Calculated properties

When RbTlSiTe2S [No. 12] is calculated with r²SCAN+rVV10, the m_h* (∥ b) is 0.24 m_0, the hole effective mass at 4 degrees from the crystallographic a direction is 4.7 m_0 and the m_h* (4° from c*) is 20 m_0. When FrNiTiOF5 [No. 74] is calculated with r²SCAN+U, the m_h* (∥ b) is 2.2 m_0 and the hole effective mass along the a axis is 8.5 m_0. We ran r²SCAN on Sr4Si2O7F2 [No. 14] and found that its hole mass along an axis tilted 15° from [10−1] is 16 m_0, its hole mass along an axis tilted 6° from [101] is 30 m_0 and its m_h* (∥ b) is 30 m_0. When PaUO4 [No. 141] is calculated with r²SCAN+U, the m* of holes parallel to the (001) plane is 6.5 m_0 and the m_h* (∥ c) is 9.8 m_0. We ran r²SCAN+U+rVV10 on CoS2O6F2 [No. 147] and found that its m* of holes parallel to the (001) plane is 4.2 m_0. When Na2LiBr3 [No. 12] is calculated with r²SCAN+rVV10, the m_h* (7° from a*) is 2.1 m_0, the m_h* (∥ b) is 2.2 m_0 and the hole mass 7° off the c-axis is 2.2 m_0. When Fr3Na(O2)4 [I-42m] is calculated with r²SCAN, the m* of holes parallel to the (001) plane is 47 m_0. When Rb2VTe3 [No. 2] is calculated with r²SCAN+rVV10, the hole effective mass at 3 degrees from the crystallographic a direction is 3.5 m_0, the hole mass along an axis tilted 11° from [1−1−1] is 12 m_0 and the hole mass along an axis tilted 22° from [01−1] is 18 m_0. We ran r²SCAN on TlInF6 [No. 163] and found that its m* of holes parallel to the (001) plane is 4.9 m_0 and its m_h* (∥ c) is 3.0 m_0. We ran r²SCAN on CeNF [No. 129] and found that its m* of holes parallel to the (001) plane is 1.2 m_0 and its m_h* (∥ c) is 14 m_0. We ran r²SCAN+rVV10 on NaSnICl2 [No. 11] and found that its m_h* (∥ b) is 2.4 m_0, its hole mass along an axis tilted 12° from [10−1] is 3.6 m_0 and its hole mass along an axis tilted 19° from [101] is 11 m_0. We ran r²SCAN+U+rVV10 on WOF3 [No. 12] and found that its m_h* along [101] is 0.99 m_0 and its m_h* (∥ b) is 18 m_0. We ran r²SCAN+U+rVV10 on Tl3MnCl6 [No. 2] and found that its hole mass along an axis tilted 8° from [110] is 0.95 m_0 and its m_h* (20° from a*) is 1.8 m_0. We ran r²SCAN+U on NiW3(PO4)6 [No. 1] and found that its m_h* (14° from a*) is 21 m_0 and its hole mass along an axis tilted 7° from [1−1−1] is 35 m_0. When C18H20O8P2Pb [No. 5] is calculated with r²SCAN+rVV10, the m_h* (∥ b) is 1.7 m_0 and the m_h* (∥ c) is 3.0 m_0. We ran r²SCAN+rVV10 on LiTl2PaSe4 [No. 10] and found that its m_h* (2° from c*) is 0.34 m_0, its m_h* (∥ b) is 1.6 m_0 and its hole effective mass at 2 degrees from the crystallographic a direction is 2.1 m_0. We ran r²SCAN on Sr3O(CO4) [No. 140] and found that its m* of holes parallel to the (001) plane is 2.6 m_0 and its m_h* (∥ c) is 0.59 m_0. We ran r²SCAN on Sr3SeO6 [No. 14] and found that its m_h* (∥ b) is 7.8 m_0, its hole effective mass at 5 degrees from the crystallographic a direction is 9.1 m_0 and its m_h* (5° from c*) is 14 m_0. We ran r²SCAN+rVV10 on C18H13AuFP [No. 2] and found that its m_h* (19° from a*) is 7.9 m_0, its hole mass along an axis tilted 18° from [11−1] is 22 m_0 and its m_h* (16° from c*) is 46 m_0. When Sr2MnWO6 [C2/m] is calculated with r²SCAN+U, the m_h* (12° from a*) is 4.6 m_0, the hole mass 12° off the c-axis is 6.1 m_0 and the m_h* (∥ b) is 8.0 m_0. We ran r²SCAN+rVV10 on Na3Sr3BiSb2 [No. 189] and found that its m* of holes parallel to the (001) plane is 1.9 m_0 and its m_h* (∥ c) is 0.21 m_0. When C11H12Cl2 [No. 2] is calculated with r²SCAN+rVV10, the hole mass along an axis tilted 13° from [1−1−1] is 1.5 m_0, the hole mass along an axis tilted 9° from [11−1] is 3.4 m_0 and the hole effective mass at 24 degrees from the crystallographic a direction is 26 m_0. We ran r²SCAN+rVV10 on Ga2HfBr6 [No. 162] and found that its m* of holes parallel to the (001) plane is 0.42 m_0 and its m_h* (∥ c) is 2.0 m_0. We ran r²SCAN+U+rVV10 on NaLi2MnBr6 [No. 1] and found that its hole effective mass at 20° from the normal to the ac plane is 2.9 m_0, its hole mass along an axis tilted 19° from [1−1−1] is 6.2 m_0 and its hole effective mass at 9 degrees from the crystallographic a direction is 11 m_0. We ran r²SCAN on SrGeOS [No. 57] and found that its m_h* (∥ c) is 2.1 m_0, its m_h* (∥ b) is 2.2 m_0 and its hole effective mass along the a axis is 2.2 m_0. We ran r²SCAN on AgTeO4 [No. 29] and found that its hole effective mass along the a axis is 1.8 m_0, its m_h* (∥ b) is 2.5 m_0 and its m_h* (∥ c) is 2.6 m_0. We ran r²SCAN on In5S5Cl [No. 11] and found that its m_h* (∥ b) is 0.70 m_0, its hole effective mass along the a axis is 1.9 m_0 and its effective mass of holes along c* is 2.6 m_0. We ran r²SCAN on CsRhCdH6 [No. 149] and found that its m* of holes parallel to the (001) plane is 0.80 m_0 and its m_h* (∥ c) is 2.9 m_0. We ran r²SCAN+rVV10 on K2TlAsBr6 [No. 146] and found that its m* of holes parallel to the (001) plane is 0.28 m_0 and its m_h* (∥ c) is 0.34 m_0. We ran r²SCAN+rVV10 on C5H5NO4S [No. 19] and found that its m_h* (∥ b) is 10 m_0, its hole effective mass along the a axis is 16 m_0 and its m_h* (∥ c) is 42 m_0. We ran r²SCAN+rVV10 on KTl3Br6 [No. 14] and found that its m_h* (∥ b) is 2.0 m_0, its m_h* (6° from a*) is 2.7 m_0 and its hole mass 6° off the c-axis is 4.6 m_0. We ran r²SCAN on GeSi15 [No. 1] and found that its hole mass along an axis tilted 12° from [1−1−1] is 0.31 m_0, its hole mass along an axis tilted 19° from [110] is 0.32 m_0 and its hole mass along an axis tilted 15° from [101] is 0.33 m_0.